Compound  System  Theory  Remark  Theoretical band gap E<sub>g</sub> [eV]
Ga<sub>2</sub>SSe<sub>2</sub> quintuple layer of α-In<sub>2</sub>Se<sub>3</sub> type (Se-Ga-Se-Ga-S from the top)  relaxed from a polar start, fourfold metal below and sixfold above  PBEsol with spin-orbit coupling  not checked against measurements  0.67